Computed values

r²SCAN on r²SCAN+rVV10 geometries gives a surface Pt atom (bonded to 9 Pt, and to Si of the adsorbate; 0.2 Å above the adsorbate-free surface's top heavy atom; one of 4 alike) beside reacted Si2Cl6 (split into Cl3Si (on Pt), Cl2Si (on Pt) and Cl (on Pt)) on pristine Pt(111) (coverage 0.94 per nm²) (remark: other products may be lower) a Pt Bader charge (ground state) of -0.47 e, a Bader charge on Pt in the core-hole state, including the charge of the hole of -0.34 e and a peak-to-peak variation of the initial-state platinum 4f7/2 shift among like atoms of 0.58 eV.